Simulation summary

Within RPBE, a (110) slab of orthorhombic Pd2B (palladium boride) (Pnnm) is found to have a RPBE molecular adsorption energy of N2 of -0.15 eV.
Within RPBE, the (11-21) surface of RuB (P-6m2) is found to have a RPBE molecular adsorption energy of N2 of -0.62 eV.